LC-ωPBE-D3(BJ)/SMD//B3LYP-D4 predicts that the aqueous cleavage of the Si-O bond of Si(CH3)2(OH)-OSi(OH)3 (a cluster model of a low-k organosilicate) by HF2⁻ with NH4⁺ (3 further explicit waters, etchant at 1 mol/L, its parts already together, associative path) (remark: this method missed its lab check) has a ΔGRC relative to isolated reactants (T = 25 °C) of 8.4 kJ mol⁻¹, a ΔG of TS1 for Si-F bond formation at 25 °C with respect to the separate reactants of 73.0 kJ mol⁻¹, a Gibbs free energy of the intermediate (adduct) relative to the separated reactants at 25 °C of 63.1 kJ mol⁻¹, a ΔG(TS2, Si–O cleavage + H transfer) vs. separated reactants at 25 °C of 69.8 kJ mol⁻¹ and a Gibbs energy ΔG of the post-reactive complex relative to the reactants at infinite separation (25 °C) of 20.4 kJ mol⁻¹. ωB97M-V/SMD//B3LYP-D4 gives Ga–O bond cleavage in Ga(OH)F(H2O)-OGa(OH)2(H2O) (a cluster model of Ga2O3) by HCl in aqueous solution (pathway with the new ligand coordinating to the metal first, 3 additional explicit waters, preformed etchant complex at 1 mol/L) (remark: this method missed its lab check; includes the metal's uptake of water; the metal may hold too few waters; forms with a further bridge, which can be much lower, were left out) a ΔGRC relative to isolated reactants (T = 25 °C) of -60.8 kJ mol⁻¹, a ΔG of TS1 for Ga-Cl bond formation at 25 °C with respect to the separate reactants of -28.1 kJ mol⁻¹, a G_rel of the intermediate after coordination of a new non-water ligand to the metal and before bond cleavage (25 °C, reference: separated reactants) of -62.4 kJ mol⁻¹, a ΔG‡(TS2) with respect to the separated reactants for Ga–O bond scission at 25 °C of -20.0 kJ mol⁻¹ and a Gibbs energy ΔG of the post-reactive complex relative to the reactants at infinite separation (25 °C) of -41.7 kJ mol⁻¹. r2SCAN-D4/SMD//B3LYP-D4 predicts that Si-C oxidation in SiF3-CH2SiH3 (SiC or SiCO cluster model) by H2O2, aqueous (reactants plus 3 explicit H2O, etchant conc. 1 M, multistep oxidative route) (remark: this method missed its lab check) has a ΔGRC relative to isolated reactants (T = 25 °C) of 30.6 kJ mol⁻¹, a Gibbs free energy of the intermediate (adduct) relative to the separated reactants at 25 °C of 38.4 kJ mol⁻¹, a Gibbs energy of the second transition state relative to the separated reactants (Si-O forms, C-O forms, Si-C breaks, O-O breaks and H transfer, 25 °C) of 74.1 kJ/mol and a Gibbs energy ΔG of the post-reactive complex relative to the reactants at infinite separation (25 °C) of -289.8 kJ mol⁻¹. LC-ωPBE-D3(BJ)/SMD//B3LYP-D4 predicts that aqueous H2O2/HCl oxidation of the edge SiH(OH)-Si bond on an H-terminated Si10 cage representing Si(100) (3 extra waters included explicitly, relative to the preassociated etchant at 1 M, multistep oxidation path) (remark: this method missed its lab check) has a ΔGRC relative to isolated reactants (T = 25 °C) of 19.5 kJ mol⁻¹, a Gibbs free energy of the intermediate (adduct) relative to the separated reactants at 25 °C of 46.6 kJ mol⁻¹, a TS2 free energy at 25 °C referenced to infinitely separated reactants (Si-O bond making, Si-Si and O-O bond breaking, 2 H transfers) of 113.7 kJ mol⁻¹ and a Gibbs energy ΔG of the post-reactive complex relative to the reactants at infinite separation (25 °C) of -485.0 kJ mol⁻¹.